Formula & Symmetry & Method & Site magnetic moment (max.) [Bohr magnetons] & J$_s$ [T] & Fermi-level spin polarization magnitude [%] & Ferromagnetic stabilization energy relative to the lowest competing magnetic order [meV per magnetic atom] \\
\hline
Cu1 Hg2 Ti1 & I-4m2, no. 119 & r²SCAN & 0.89 & 0.00 & 0.0 & -56 \\